With r²SCAN on r²SCAN+rVV10 geometries, we obtain for the adsorbed product of the step O-Hf(C5H5)(NMe2)2* + H2O → O-Hf(C5H5)(NMe2)(OH)* + HNMe2 (earlier: HfCp(NMe2)3 binds at O-H and loses NMe2 as HNMe2) on a-HfO2 (6.7 OH/nm²) (at a coverage of 0.84/nm²) (remark: one small patch, and a learned potential made the glass; the product may have lower forms) a ΔE_vac relative to the adsorbate-free surface of 0.00 eV.

With r²SCAN on r²SCAN+rVV10 geometries, we obtain for reacted ZrCp(NMe2)3 (turned into C11H24N3Zr (with H from the slab, on O)) on (0001)-oriented β-Si3N4 with surface concentrations of 6.0 × 10¹⁴ OH/cm² and 6.0 × 10¹⁴ NH/cm² (at a coverage of 0.67/nm²) (remark: the surface is metastable, as it has a lower form; other products may be lower) a ΔE_vac relative to the adsorbate-free surface of -0.65 eV.

Calculations on the adsorbed product of the step O-H* + VCl4 → O-VCl3* + HCl on (101) surface of α-cristobalite SiO2 with a single-silanol density of 4.9 nm⁻² (at a coverage of 0.61/nm²) with r²SCAN on r²SCAN+rVV10 geometries (remark: the product may have lower forms) yield a ΔE_vac relative to the adsorbate-free surface of 0.46 eV.